DFT results

HSE06 run on Mg(BF4)F (C2/c, no. 15) finished: theoretical smallest direct gap = 9.96 eV